First-principles data

MoRu5Si4 in P4/mmm
functional: DFT (r2SCAN)
heat of formation: -0.55 eV per atom

Ti6HfNb2In3 in Cmmm
functional: PET-OMat-S (machine-learned potential)
heat of formation: -0.12 eV per atom

Ti2AlRh in P4/mmm
functional: AM05
heat of formation: -0.56 eV per atom

Sn3Ge3Se2Te4 in Cm
functional: rVV10
heat of formation: -0.26 eV per atom

Lu4S4TeSe in C2/m
functional: DFT (LDA)
remark: doubtful: it includes the strain energy of another functional's geometry
heat of formation: -1.91 eV per atom

Pb2CdSnS4 in Pmm2
functional: PET-OMAD-S (machine-learned potential)
heat of formation: -0.52 eV per atom

NbNi2 in Fd-3m
functional: DFT (r2SCAN)
heat of formation: -0.17 eV per atom

MgPbSn2Te4 in P2/m
functional: DFT (LDA)
remark: doubtful: it includes the strain energy of another functional's geometry
heat of formation: -0.39 eV per atom

MgHgSi2As3P in P1
functional: DFT (r2SCAN)
heat of formation: -0.26 eV per atom

MgPtIn in I4mm
functional: SevenNet-l3i5 (machine-learned potential)
heat of formation: -0.56 eV per atom

Rb2HgBi in Cmcm
functional: SG4
heat of formation: -0.21 eV per atom

InGa2AlO6 in R-3
functional: DFT (LDA)
heat of formation: -2.39 eV per atom

Hf2ZrTi6CN2 in Cm
functional: AM05
heat of formation: -0.95 eV per atom

ZrCu2Zn in Fm-3m
functional: DFT (PBEsol)
heat of formation: -0.25 eV per atom

TaPt2 in I4/mmm
functional: PBEsol+SOC
remark: doubtful: it includes the strain energy of another functional's geometry
heat of formation: -0.70 eV per atom

Al4SiGe3P4 in Cm
functional: optB86b-vdW
remark: doubtful: it includes the strain energy of another functional's geometry
heat of formation: -0.37 eV per atom